the (11-20) CsHgInCl6 surface (P312, #149) (13.5 Å film) was studied in HSE06, where its computed bandgap energy equals 4.33 eV.